Computed values

Calculations on Eu substituting for Ba in Ba2Zn2SiSn in P-6m2 (1 in 8) with HSE06 hybrid DFT yield a density of states within about 0.4 eV of the Fermi energy of 0.249 states/eV per atom, a spin polarisation of the electronic states near the Fermi level of 7.52 %, a net spin magnetization integrated over the cell of 7.074 μ_B and a largest on-site spin moment of 7.000 μ_B.
With r2SCAN meta-GGA, we obtain for Sc substituting for Ge in GeBi2Te4 in R-3m (1 in 4) (remark: doubtful: it includes the strain energy of another functional's geometry) a substitution energy E$_{sub}$ of -2.6 eV.
With r²SCAN+rVV10, we obtain for NbPd$_{4}$ in I4/m, tetragonal a density of states within about 0.2 eV of the Fermi energy of 0.706 states/eV per atom.
Calculations on a Ni substitutional on Ir (Ni$_{\mathrm{Ir}}$) in MgIrCuAl in F$\bar{4}$3m, cubic (1 out of 8) with r2SCAN meta-GGA yield a lattice constant a of 6.044 Å, a mean distance between the dopant and its 8 nearest neighbours of 2.585 Å and a per-atom volume change ΔV/V$_{0}$ of -0.634 %.
Calculations on Pd$_{2}$Au$_{3}$Sn$_{2}$ in C2/m, monoclinic with r2SCAN meta-GGA yield a density of states within about 0.2 eV of the Fermi energy of 0.265 states/eV per atom.
With PBEsol+DMFT, we obtain for MnGa2S3Te in P1 a largest paramagnetic-state d-shell local moment at long times of 4.776 μ_B and a max. instantaneous d moment of 4.800 μ_B.
With SevenNet-l3i5+D3(BJ) (machine-learned potential), we obtain for Ba$_{2}$Sr$_{4}$TiO$_{8}$ in I4/mmm, tetragonal (remark: doubtful: the cell and its end members may not have kept one structure) an excess enthalpy over a mechanical mixture of Fm$\bar{3}$m Sr$_{6}$TiO$_{8}$ and Fm$\bar{3}$m Ba$_{6}$TiO$_{8}$ of 42.43 meV atom⁻¹.
With HSE06 hybrid DFT, we obtain for a neutral Te vacancy (site 1 of 3) in Pb7S3SeTe3 in Cm (42-atom cell, from the pure elements) (remark: doubtful: it includes the strain energy of another functional's geometry) an energy of formation of 2.1 eV.
Calculations on a sheet of Sn2HfSiO6 in R3 (4 layers) with HSEsol (remark: doubtful) yield an IP of 4.9 eV.
Calculations on Ca$_{4}$FeMnNiC$_{5}$ in Cm, monoclinic with HSE06 hybrid DFT yield a density of states within about 0.4 eV of the Fermi energy of 0.228 states/eV per atom, a spin polarisation of the electronic states near the Fermi level of -52.22 % and a largest on-site spin moment of 3.484 μ_B.
Calculations on the ScAuAg (1 1 0) surface in P4/mmm, tetragonal (9.9 Å slab) with HSE12s yield a density of states within about 0.2 eV of the Fermi energy of 0.501 states/eV per atom.
Calculations on neutral Ta on the W site (Ta$_{\mathrm{W}}$) in Ta$_{2}$WTiC$_{4}$ in Cmmm, orthorhombic (32-atom simulation cell) with r²SCAN+SOC yield a density of states within about 0.4 eV of the Fermi energy of 0.309 states/eV per atom.
With GGA-PBEsol, we obtain for a (11-20)-oriented surface of rubidium potassium phosphide RbK₅P₂ in No. 156 (film 14.1 angstroms in thickness) an E$_{vac}$ − E$_{CBM}$ of 2.2 eV.
Calculations on the PrAsTe (0 1 0) surface in Pnma, orthorhombic (4.1 Å slab) with GGA-PBEsol yield a largest on-site spin moment of 1.992 μ_B.
Calculations on Ba substituting for La in La2Ag3CuAl4 in C222 (1 in 6) with HSE06 hybrid DFT yield a substitution energy E$_{sub}$ of 1.2 eV.
Calculations on a neutral O monovacancy (v$_{\mathrm{O}}$) (next to 1 Fe, 4 Mg and 1 V) in Mg$_{6}$VFeO$_{8}$ in P4/mmm, tetragonal (32-atom supercell, elemental reference states) with r2SCAN meta-GGA (remark: doubtful: the run may have ended in a false, metastable or unconverged electronic or spin state) yield an energy of formation of 6.1 eV.